Calculated properties

crystal, case, method, remark, result
gas-phase reaction NCCHO → HCO + CN, -, ωB97M-V//PBE0-D3(BJ), "not checked against measurements; unsure, as CCSD(T) disagrees", "heat of reaction, ΔH, at 298 K 456.0 kJ mol⁻¹"
gas-phase reaction TiCp2Me2 + NH3 → TiCpMe2(NH2) + CpH, -, PBE0-D3(BJ), not checked against measurements, ΔrH(298 K) 69.9 kJ mol⁻¹; reaction entropy at 298 K and 1 bar 58 J/(mol K)
vapor-phase NH3 addition to MoOCl3 producing Mo(NH2)(OH)Cl3, -, ωB97M-V//ωB97X-D3(BJ), not checked against measurements, reaction enthalpy ΔHr (298 K) -2.9 kJ mol⁻¹; reaction Gibbs energy ΔrG at 100 °C and 1 bar 57.3 kJ mol⁻¹; reaction Gibbs energy ΔrG at 200 °C and 1 bar 72.8 kJ mol⁻¹; reaction Gibbs energy ΔrG at 300 °C and 1 bar 87.9 kJ mol⁻¹; reaction Gibbs energy ΔrG at 400 °C and 1 bar 102.7 kJ mol⁻¹
gas-phase reaction Al(EtCp)I2 → Al(EtCp)I + I, -, rev-vdW-DF2//PBE0-D3(BJ), not checked against measurements, "heat of reaction, ΔH, at 298 K 290.3 kJ mol⁻¹"
gas-phase reaction BEt3 → BHEt2 + C2H4, -, CCSD(T)//PBE0-D3(BJ), not checked against measurements, ΔrH(298 K) 133.3 kJ mol⁻¹
the gas-phase reaction Pt(acac)2 → Pt(acac)(CH3) + CH3C(O)CHCO, acac: acetylacetonate, ωB97M(2)//PBE0-D3(BJ), not checked against measurements, "heat of reaction, ΔH, at 298 K 315.7 kJ mol⁻¹"
gas-phase reaction CH3CH2SH + Si(OH)(OSiH3)3 → H2O + Si(OSiH3)3(SCH2CH3), second reactant: a molecular model of a lone silanol; surface modeled: silica, ωB97M-V//ωB97X-D3(BJ), not checked against measurements, reaction enthalpy ΔHr (298 K) 53.1 kJ mol⁻¹; reaction Gibbs energy ΔrG at 100 °C and 1 bar 71.4 kJ mol⁻¹; reaction Gibbs energy ΔrG at 200 °C and 1 bar 76.8 kJ mol⁻¹; reaction Gibbs energy ΔrG at 300 °C and 1 bar 82.3 kJ mol⁻¹; reaction Gibbs energy ΔrG at 400 °C and 1 bar 87.9 kJ mol⁻¹
gas-phase reaction Al(CH3CH(CH2)CH3)I2 → Al(CH3)I2 + CH3CHCH2, -, RPBE//PBE0-D3(BJ), not checked against measurements, "heat of reaction, ΔH, at 298 K 40.4 kJ mol⁻¹"
the gas-phase reaction SiI2(CH3)2 → SiI2CH2 + CH4, -, rev-vdW-DF2//PBE0-D3(BJ), not checked against measurements, "heat of reaction, ΔH, at 298 K 216.7 kJ mol⁻¹"
gas-phase reaction TiCl3(OiPr) → TiHCl3 + Me2CO, -, ωB97M-V//PBE0-D3(BJ), not checked against measurements, ΔrH(298 K) 233.7 kJ mol⁻¹; reaction Gibbs free energy at 298 K and 1 bar 182 kJ mol⁻¹; reaction Gibbs free energy at 500 K and 1 bar 145 kJ mol⁻¹; reaction Gibbs free energy at 700 K and 1 bar 109 kJ mol⁻¹
gas-phase reaction RuI3 → RuI2 + I, -, rev-vdW-DF2//PBE0-D3(BJ), not checked against measurements; spin-orbit coupling is treated only roughly, "heat of reaction, ΔH, at 298 K 218.5 kJ mol⁻¹"
the gas-phase reaction Al(CH3CH(CH2)CH3)2(hfac) → Al(CH3CH(CH2)CH3)(CH3CHCH2)(hfac) + CH3, hfac: hexafluoroacetylacetonate, r2SCAN-D4//PBE0-D3(BJ), not checked against measurements, "heat of reaction, ΔH, at 298 K 236.7 kJ mol⁻¹"
the gas-phase reaction Ru(C2H5)Cp(CO)2 + SiH(NH2)3 → RuH(C2H5)(CO)2 + Si(NH2)3(cyclo[CHCHCHCHCH]), second reactant: a molecular model of a hydride on nitride; surface modeled: silicon nitride, PBE0-D3(BJ)//ωB97X-D3(BJ) (ωB97X-V for some structures), not checked against measurements, reaction enthalpy ΔHr (298 K) 158.0 kJ mol⁻¹
gas-phase reaction CH3NC(CH3)NCH2 → CH3NCCH2 + CH2NH, -, CCSD(T)//PBE0-D3(BJ), not checked against measurements, "heat of reaction, ΔH, at 298 K 128.5 kJ mol⁻¹"
the gas-phase reaction YBr3 + NH3 → YBr2(NH2) + HBr, -, r2SCAN-D4//PBE0-D3(BJ), not checked against measurements, ΔrH(298 K) 111.2 kJ mol⁻¹
gas-phase reaction Al(C2H5)2(dmap) → Al(C2H5)2 + dmap, dmap: 1-dimethylamino-2-propoxide, CCSD(T)//PBE0-D3(BJ), not checked against measurements, "heat of reaction, ΔH, at 298 K 593.6 kJ mol⁻¹"
vapor-phase NH3 addition to WO2Cl2 producing WO(NH2)(OH)Cl2, -, PBE0-D3(BJ)//ωB97X-D3(BJ), not checked against measurements, reaction enthalpy ΔHr (298 K) -13.2 kJ mol⁻¹
gas-phase reaction Sn(OtBu)4 + NH3 → Sn(NH2)(OtBu)3 + tBuOH, -, ωB97M(2)//PBE0-D3(BJ), not checked against measurements, ΔrH(298 K) 36.3 kJ mol⁻¹
gas-phase reaction Ru(Me-amd)2(CO)2 → Ru(Me-amd)(CH3)(CO)2 + CH3NCNCH3, "Me-amd: N,N'-dimethylacetamidinate", r2SCAN-D4//PBE0-D3(BJ), not checked against measurements, "heat of reaction, ΔH, at 298 K 197.9 kJ mol⁻¹"
formation of WOCl3 and SiCl4 from WOCl4 and SiCl3 via gas-phase abstraction, -, PBE0-D3(BJ)//ωB97X-D3(BJ), the same calculation in ωB97M-V missed its lab check on transition metals' reaction enthalpies; strong spin-orbit coupling is left out, reaction enthalpy ΔHr (298 K) -160.1 kJ mol⁻¹
gas-phase reaction AlH2(OEt) → AlH3 + MeCHO, -, ωB97M(2)//PBE0-D3(BJ), not checked against measurements, ΔrH(298 K) 198.0 kJ mol⁻¹
gas-phase reaction Ru(EtCp)Et(CO)2 + SiH4 → Ru(EtCp)H(CO)2 + SiH3Et, -, r2SCAN-D4//PBE0-D3(BJ), not checked against measurements, ΔrH(298 K) -61.1 kJ mol⁻¹
protonolysis reaction WOCl4(g) + CH3OH(g) → WO(CH3O)Cl3(g) + HCl(g), -, r2SCAN-D4//ωB97X-D3(BJ), the same calculation in ωB97M-V missed its lab check on transition metals' reaction enthalpies, reaction enthalpy ΔHr (298 K) -35.9 kJ mol⁻¹
the gas-phase reaction Si(CH3)3(N(C(CH3)(NCH(CH3)2))(CH(CH3)2)) → Si(CH3)3(NHCH(CH3)2) + CH3CH(CH3)NCCH2, -, r2SCAN-D4//PBE0-D3(BJ), not checked against measurements, "heat of reaction, ΔH, at 298 K 113.6 kJ mol⁻¹"